Calculated properties

crystal, space group, system, theory, remark, surface formation energy [J/m²]
alacranite (As8S9), No. 13, (20-1)-oriented surface, r2SCAN+rVV10, -, 0.2
Ca5Ir3O12 (calcium iridium oxide), No. 189, (10-10)-oriented surface, DFT (r2SCAN), -, 1.0
Ti2V3C4, C2/m, (101) surface, DFT (r2SCAN), -, 2.1
Na-Pb compound Na13Pb2, No. 2, (01-1)-oriented surface, DFT (r2SCAN), -, 0.3
ScNi4As2 (scandium nickel arsenide), No. 136, "(211)-oriented surface, no spin", DFT (r2SCAN), -, 1.5
scheelite-type KIO4, -, (101)-oriented surface, DFT (r2SCAN), -, 0.2
Mg3Te2S, P3m1, (01-13) surface, r2SCAN+rVV10, -, 0.5
CrMoO4, Cmmm, (010) surface, DFT (r2SCAN), -, 1.0
AgInI4 (silver indium iodide), No. 13, (011)-oriented surface, r2SCAN+rVV10, -, 0.2
Y3RuO6 (yttrium ruthenium oxide), No. 148, (21-31)-oriented surface, DFT (r2SCAN), may be polar, 1.3
Fe-Rh compound Fe13Rh3, No. 123, (112)-oriented surface, DFT (r2SCAN), -, 2.6
Mn-Ir-Al compound MnIr2Al4, No. 166, (01-15)-oriented surface, DFT (r2SCAN), -, 1.8